Simulation summary

r2SCAN gives the Al₃Ge₂Sc₃Zn (10-10) surface (P-62m) (Sc termination above Ge) a WF of 3.4 eV.
r2SCAN predicts that the (001) surface of Bi2(SO4)3 (C2/c) (ending in Bi over O) has a surface energy per unit area of 0.3 J m-2.